HfTi4N5 (space group Immm, #71), (001) face, film 7.6 angstroms in thickness / r²SCAN+rVV10 (remark: doubtful: it includes the strain energy of another functional's geometry) / specific surface energy 3.29 J/m²
MnAu2Al (space group Fm-3m), (110) surface, 9.0 Å film / PW91 (remark: doubtful: it includes the strain energy of another functional's geometry) / specific surface energy 1.16 J/m²